DFT results

When the Co-Mn complex formed by replacing two Cu atoms with one Co and one Mn in copper (space group Fm-3m, #225) (supercell, N_sites = 108) is calculated with RPBE on rescaled r2SCAN geometries (remark: not checked against measurements; only an order of magnitude, with no vibrational entropy), the log₁₀ Keq for the pairing reaction X + Y ⇌ XY at 100 °C (dilute limit, concentrations normalized per host atom) is 3.2 and the log₁₀ Keq for the pairing reaction X + Y ⇌ XY at 400 °C (dilute limit, concentrations normalized per host atom) is 2.4. When the Cu-S pair (Cu on Mo's site and S on Mo's site) in Mo (space group Im-3m) (108-site supercell) is calculated with RPBE on rescaled r2SCAN geometries (remark: not checked against measurements; only an order of magnitude, with no vibrational entropy), the log₁₀ Keq for the pairing reaction X + Y ⇌ XY at 100 °C (dilute limit, concentrations normalized per host atom) is 3.2 and the log₁₀ Keq for the pairing reaction X + Y ⇌ XY at 400 °C (dilute limit, concentrations normalized per host atom) is 1.8. When the C_Ni–C_Ni pair (both C atoms off-center) in nickel monosilicide (space group Pnma, #62) (MnP prototype, 96 atoms in the defect-free supercell) is calculated with PBEsol on rescaled r2SCAN geometries (remark: not checked against measurements; may include binding to the vacancy beside C; the two sharing one site, which wasn't tried, may be lower; the interaction reaches far, so further shells and periodic images may matter; only an order of magnitude, with no vibrational entropy), the log₁₀ Keq for the pairing reaction X + Y ⇌ XY at 100 °C (dilute limit, concentrations normalized per host atom) is 18.5 and the log₁₀ Keq for the pairing reaction X + Y ⇌ XY at 400 °C (dilute limit, concentrations normalized per host atom) is 10.4.